Q: What does PBEsol give for stannite-type Cu2MnSnS4?
A: The average volume per atom is 19.7 Å³/atom.